compound  system  functional  remark  zinc-67 quadrupolar coupling C_Q [MHz]
amorphous InGaZnO4  Zn atom (bonded to 4 O at 1.91 to 2.13 Å), defect-free, quenched sample 4  HSE06 on r2SCAN geometries  such values missed their lab check; a learned potential made the glass  -23.9